Calculated properties

- BN in F-43m, V(N) defect, charge 0, spin 1/2, about D2d symmetry, nucleus: B with 3 N at 1.53 to 1.60 Å, with the most spin, mean of 4 alike: HSE06 (remark: in a test radical the isotropic part was over 25% off the all-electron value) smallest-magnitude principal value of the ¹¹B hyperfine tensor 99.4 MHz, intermediate-magnitude principal value of the ¹¹B hyperfine tensor 102 MHz, largest-magnitude principal value of the ¹¹B hyperfine tensor 141 MHz, core contribution to A_iso(¹¹B) -14.8 MHz